Calculated properties

Q: What does DFT (r2SCAN) give for a Ga atom (bonded to 4 O; 3.33 Å from the defect) at an O vacancy (charge +2; the missing O was bonded to 1 In, 1 Ga and 1 Zn; nearest metals Zn at 1.9 Å, In at 2.2 Å, Ga at 2.5 Å, Ga at 3.2 Å and Ga at 3.3 Å) in amorphous InGaZnO4 with a low mass density of 4.75 g cm⁻³ (remark: such values missed their lab check; a learned potential made the glass)?
A: The C_Q (e²qQ/h) of ⁷¹Ga is 29.1 MHz and the asymmetry parameter of the nuclear quadrupole interaction is 0.65.

Task: estimate the LAK on r2SCAN geometries result for a Ga atom (bonded to 5 O; 3.92 Å from the defect) at interstitial H (charge -1; as H on metal; nearest metals Ga at 1.5 Å, Ga at 2.7 Å, Ga at 2.9 Å, Ga at 3.1 Å and Ga at 3.4 Å) in Ga2O3 in the amorphous state (remark: such values missed their lab check; a learned potential made the glass; usually not the lowest form at this charge).
Answer: C_Q (e²qQ/h) of ⁷¹Ga -10.2 MHz